Computed values

OH-terminated α-cristobalite SiO$_2$(101) with 4.9 single Si-OH groups per nm², band of the symmetric C-H stretch of CH3 bonded to N (5 modes per cell) at the reacting site after the step Zr-O-H* + Hf(NMe2)4 → Zr-O-Hf(NMe2)3* + HNMe2 (earlier: ZrCl4 binds at O-H and loses Cl as HCl, then H2O replaces the grafted group's Cl with OH, releasing HCl (three times)), 1.6 nm² cell / r2SCAN+rVV10 (remark: such values missed their lab check in r2SCAN+rVV10; the product may have lower forms) / lower end of the band's harmonic frequency range: 2928 cm-1 / highest harmonic frequency in the band: 2943 cm-1
H-terminated Si(100)-(2×1) (one H per dimer atom), band of the antisymmetric C-H stretch of CH3 bonded to C (4 modes per cell) at the reacting site after the step Si-H* + Hf(MeCp)2Me(OMe) → Si-Hf(MeCp)2(OMe)* + CH4, 1.2 nm² cell / r2SCAN+rVV10 (remark: the product may have lower forms) / lower end of the band's harmonic frequency range: 3070 cm-1 / highest harmonic frequency in the band: 3119 cm-1 / harmonic frequency ω seen with the IR field perpendicular to the surface plane: 3094 cm-1 / harmonic wavenumber ν̃ probed by an in-plane electric field: 3088 cm-1